Calculations on amorphous InGaZnO4 with HSE06 (remark: a learned potential made the glass; this method's gaps are too narrow, to judge by measurements; larger cells give narrower gaps) yield a calculated bandgap with tail states included of 2.49 eV.